DFT results

| Compound | Space group | Method | K_0 [GPa] |
|---|---|---|---|
| MnAl4Cr3O12 | P-1 | r²SCAN+U | 239 |
| Ag3ThO4 | Pm-3n | DFT-r2SCAN | 152 |